Formula	Case	Theory	Remark	E$_{onset}$ (O K-edge, σ = 0.25 Mb) [eV]	Center of mass of the O K-edge XAS spectrum between 528 and 548 eV [eV]	O K-edge NEXAFS peak energy (sole peak) [eV]
underdense amorphous InGaZnO$_{4}$ of density 5.53 g/cm³	O atom (neighbours Ga at 1.81 Å (which has 4 O), Zn at 1.93 Å (4 O), Zn at 1.93 Å (4 O)), non-defective cell, melt-quench realization 8, spectrum broadened by 1 eV, photon energies calibrated using the experimental ZnO peak	r²SCAN with a full core hole	such values missed their lab check; a learned potential made the glass	532.24	538.46	537.3